Calculated properties

a photovoltaic cell's simulation (drift-diffusion, with HSE06's gap and AMSET on r2SCAN's bands) predicts that monoclinic Na3LaBi2Se6 (C2/m, no. 12) (light: 520, lifetime: 1, gap: HSE06, bands: semilocal) has a PCE under a 520 nm laser of 47.8 %, an open-circuit voltage under 520 nm laser illumination of 1.44 V, a short-circuit current density J_sc normalized to laser irradiance at 520 nm of 394 mA/W and a fill factor under 520 nm laser illumination of 84 %.

r2SCAN meta-GGA gives monoclinic Ti6MnGe (P21/m, no. 11) a V/N of 16.3 Å³/atom.

r2SCAN meta-GGA gives triclinic BaCrMoTe4 (P-1, no. 2) (remark: the magnetic order is undecided) a maximum local moment m_max of 3.21 μ_B, a saturation magnetisation μ_0M_s of 0.14 T, an unsigned degree of spin polarisation at E_F of 23 % and a ferromagnetic stabilization energy relative to the lowest competing magnetic order of 0.0 meV per magnetic atom.

r2SCAN+U predicts that monoclinic NaCr3O8 (P21/c, no. 14) has an E_f of -1.88 eV per atom.